gas-phase dissociation Nb(NtBu)(OH)⁻ → Nb(OH) + NtBu⁻ by ωB97M-V//ωB97X-D3(BJ) (remark: not checked against measurements; a ground state's spin is unsure) => dissociation energy (T = 0 K) 5.81 eV
surface-hydroxylated m-ZrO2(-111) (4.5 OH_br/nm²), N atom (bonded to 2 C and Si, and to Zr of the surface; one of 2 alike) of intact adsorbed SiMe2(NMe2)2, at a coverage of 0.75/nm² by HSE06 ΔSCF on r2SCAN+rVV10 geometries (remark: not checked against measurements; a bond of the surface opens) => ΔEb(N 1s) vs. N bound to 2 C and one Si in gaseous (CH3)2Si[N(CH3)2]2 0.28 eV
reaction step from RuOF4* and BH2* to RuOF3* and BH2F* on the Ru(0001) facet by r2SCAN+rVV10//rev-vdW-DF2 (remark: the same calculation in rev-vdW-DF2 missed its lab check) => Ea relative to separately adsorbed reactants 0.76 eV
O-site F in amorphous In-Ga mixed oxide ([In]:[Ga] = 2:1), threefold O site in the pristine host, with Ga at 1.83 Å and In at 2.03 and 2.11 Å by r2SCAN (remark: a learned potential made the glass; not checked against measurements; one site in one model) => reaction energy ΔE for V_O (charge 0) + ½F2 → filled site (charge +1) with EF at the conduction band minimum (negative if favourable) -4.87 eV, reaction energy ΔE for V_O (charge +2) + ½F2 → filled site (charge +1) with EF at the conduction band minimum (negative if favourable) -4.24 eV
an isolated pair of neutral K and Pt atoms, lowest electronic state found by scalar-relativistic r2SCAN => E_HOMO at R = 2.2 Å -4.05 eV
amorphous InGaZnO4 of low density (5.53 g/cm³), O atom (bonded to 1 In and 2 Ga at 1.82 to 2.15 Å), defect-free, quenched sample 6 by r2SCAN with semicore states (remark: such values missed their lab check; a learned potential made the glass) => ¹⁷O C_Q 5.51 MHz
monoclinic hafnium oxide, Al–vacancy defect pair (Al_Hf–V_O), charge -1, on the O site with 4 Hf at 2.14 to 2.25 Å, atom: Al with 5 O at 1.85 to 2.05 Å, part of the defect by r2SCAN ΔSCF (remark: such values missed their lab check, which had only other elements) => Al 2p XPS chemical shift vs. Al on the Hf site (q = -1) -0.30 eV, initial-state component of the Al 2p XPS chemical shift, referenced to aluminum substituting for hafnium in the -1 charge state -0.11 eV, final-state contribution to the Al 2p core-level shift relative to Al on the Hf site in charge state -1 -0.19 eV
NH2/H-terminated GaN(10-10) (one NH2 on each surface Ga, one H on each surface N), band of the N-H stretch of weakly hydrogen-bonded NH bonded to three Ga (6 modes per cell), in-plane cell area of 1.0 nm² by PBEsol => intensity-weighted mean harmonic frequency 3197 cm⁻¹
Si(111) with a full top-site H termination (one H per top Si atom) after adsorbing 0.9 HF per nm², reaction HF(g) → HF(surface, split or whole), surface area of 1.15 nm² per cell by HSE06//r2SCAN+rVV10 (remark: r2SCAN+rVV10 missed its lab check on metals; a rebuilt layer, which a real surface needn't reach) => mean ΔE_rxn from zero up to this coverage -0.25 eV
Si vacancy near the interface of SiO2 on Si(001) under 1.5% biaxial tension, Si side of interface 1, 7.6 Å in, site bound to 4 Si by HSE06 (remark: one site in one model; shallow levels aren't counted) => stable charge state at the Si VBM 1 e, most stable charge state for a Fermi level at the Si conduction-band edge -1 e
4H-silicon carbide, P–O defect pair (P_Si–O_i), most stable geometry for each charge state by HSE06 (remark: not checked against measurements) => (+/−) level relative to the valence band maximum 2.27 eV, pressure coefficient of the (+1/-1) transition level relative to the valence band maximum 0 meV/GPa, linear pressure coefficient of E_CBM − ε(+1/-1) 2 meV/GPa
reaction Mo((CH3)3CN)2(N(CH3)2)2(g) + 7/2 CH3OH(g) → Mo(s) + 4 HN(CH3)2(g) + 7/2 CO(g) + 4 CH4(g) by rev-vdW-DF2 (remark: this method missed its lab check, putting depositions too far uphill) => E_elec(products) − E_elec(reactants) 2.57 eV, reaction Gibbs energy at 200 °C with all gaseous species at partial pressures of 1 bar -2.78 eV, reaction Gibbs energy at 300 °C with all gaseous species at partial pressures of 1 bar -3.78 eV, reaction Gibbs energy at 400 °C with all gaseous species at partial pressures of 1 bar -4.77 eV
AsGa, Br atom occupying an As lattice site by r2SCAN => no. of unpaired electrons for defect charge +2 0.0, no. of unpaired electrons for defect charge +1 1, no. of unpaired electrons for defect charge 0 0.0, μ_Br in the PAW sphere at defect charge state q = +1 0.05 μB
Cu2O(100) with 5.6×10¹⁴ cm⁻² bridging OH (copper native oxide model), reaction Ta(NMe2)5 → Ta(NMe2)4* + NMe2* (with further changes of bonds; Ta(NMe2)5 = pentakis(dimethylamido)tantalum), supercell area 1.43 nm², p_gas = 10 Pa by transition-state theory on r2SCAN+rVV10 (remark: this method missed its lab check on sticking probabilities; other bonds change too; the product can fall back, so it assumes a further step that takes 1 s; the saddle may be that of another motion; with estimated vibrations) => log10(net TOF / s⁻¹) at 150 °C, without competing reactions 2.8, log10(net TOF / s⁻¹) at 250 °C, without competing reactions 1.5, log10(net TOF / s⁻¹) at 350 °C, without competing reactions -0.6, log10(net TOF / s⁻¹) at 450 °C, without competing reactions -2.9
W_6 cluster supported on a WSe2 monolayer, lowest-energy structure found, unreacted with the surface by rev-vdW-DF2 (remark: the same calculation in r2SCAN+rVV10 missed its lab check) => formation energy per atom relative to the bulk metal 3.27 eV, cohesive energy per atom of the adsorbed cluster, including its bonding to the surface, vs. free atoms (positive = bound) 5.46 eV, energy to split into supported clusters of 3 and 3 atoms 7.04 eV
diffusion of the Al vacancy along the coincidence interface of Al-terminated θ-CuAl2(001) with TiN(001), matched at 1:4 surface cells, rotated by 0°, TiN strained by 0.3% and 0.3% by RPBE (remark: the same calculation in r2SCAN missed its lab check; an idealized interface) => migration barrier along [010] 0.46 eV, migration barrier along [-100] 0.46 eV, excess migration barrier over bulk for the easiest direction -0.05 eV, migration barrier in the easiest direction minus the bulk's, plus the segregation energy -0.44 eV